Crystal, Space group, Method, Result
BaPd4Ag8, I4/mmm, r2SCAN meta-GGA, "L* (CIELAB colour) 77; redness (a*) 3; CIELAB b* (+ yellow, − blue) 4; chroma (C*_ab) 5"
KHg2InSe4, "I222, orthorhombic", r2SCAN+rVV10, V/N 30.1 Å³ per atom
Ge2SbS3, P21/m, r2SCAN+rVV10, spectral width of the indefinite-permittivity range 0.31 eV; interband ε_2 averaged over 800–2500 nm 7.6
LiAgHgI4, "I-4, tetragonal", r2SCAN+rVV10, avg. Bader charge (Li) 0.89 e; avg. Bader charge (Ag) 0.33 e; avg. Bader charge (Hg) 0.45 e; avg. Bader charge (I) -0.42 e